DFT results

stannite-type Cu2HgGeS4, Mo at the Ge position, 1 of 5 replaced by r2SCAN+rVV10 -> calculated largest gap near EF 0.456 eV, calculated energy gap between occupied and unoccupied states 0.123 eV [experimental value: undoped Cu2HgGeS4 (high-temperature orthorhombic, Pmn21): band gap 1.6 eV]
TaNi3 [P6_3/mmc] by LDA (VWN) -> density of electronic states g(E) within roughly 0.2 eV on either side of the Fermi level 0.510 states/eV per atom
CaTi2O4 [Cmcm], Sb substituting for Ca, 1 in 6 by r2SCAN+D3(BJ)-ATM+SOC (remark: doubtful: it includes the strain energy of another functional's geometry) -> substitutional energy 7.51 eV
BaInP [Pnma], Sb at the P position, 1 of 8 replaced by HSE06 (remark: doubtful: it includes the strain energy of another functional's geometry) -> substitutional energy 0.29 eV
Fe2PtPdNi2 [P4/mmm], (110) face, 3.7 Å thin film by r2SCAN (remark: doubtful) -> spin polarization around the Fermi energy -50.28 %
NaLiZnO2 [C2/m], (100) face, 15.8 Å thin film by r2SCAN+D3(BJ) -> ionisation energy 4.13 eV
Mg7TiH16 [Fm-3m], neutral Ti interstitial, 24-atom cell, from the pure elements by LDA (remark: doubtful: it includes the strain energy of another functional's geometry) -> formation energy E_f 0.00 eV
In2GaAlSe6 [C2/c], (110) face, 8.7 Å thin film by HSE06 -> calculated minimum vertical band gap 2.303 eV